First-principles data

When SnGeSi$_{4}$ in C222$_{1}$, orthorhombic is calculated with PET-MAD-S 1.6 (machine-learned potential), the bulk modulus K is 75 GPa.
When RuFe2Ni in P4/mmm (+1% uniaxial strain along [001]) is calculated with GGA-PBEsol, the N(E) within ~0.2 eV of E$_{F}$ is 1.296 states/eV per atom, the Fermi velocity averaged over the Fermi surface is 2.196 10⁵ m/s, the spin polarization around the Fermi energy is -15.61 %, the maximum local spin moment is 2.269 μ_B, the E$_{strain}$ is 0.958 meV/atom and the uniaxial stress σ (positive in tension) is 1.958 GPa.
We ran GGA-PBEsol on Zn$_{3}$CdS$_{4}$ in Pm, monoclinic (-2.4% biaxial strain in the (100) plane) and found that its static dielectric constant is 8.9.
We ran GGA-PBE on CrPrC$_{2}$ in P4$_{1}$, tetragonal and found that its atomic volume is 14.2 Å³ per atom.
When Ga$_{4}$In$_{4}$Ni$_{4}$Ho in I4/mmm, tetragonal is calculated with GGA-PBE, the cell parameter a is 9.010 Å and the cell parameter along the c axis is 5.478 Å.
When Ta5MoC6 in C2/m is calculated with revPBE, the N(E) within ~0.4 eV of E$_{F}$ is 0.342 states/eV per atom.
When Na3Cl2I in P-3m1 (+2.4% biaxial strain in the (0001) plane, other dimensions held) is calculated with PET-MAD-S 1.6 (machine-learned potential) (remark: without LO-TO splitting), the highest optical phonon frequency at Γ is 201 cm-1.
We ran GGA-PBE on rock salt zirconium carbide in Fm-3m, cubic (+4.5% uniaxial strain along [001], other dimensions held) and found that its mean NN distance is 2.355 Å, its shortest C–neighbor distance in the first coordination shell is 2.355 Å and its maximum first-shell bond length around carbon is 2.461 Å.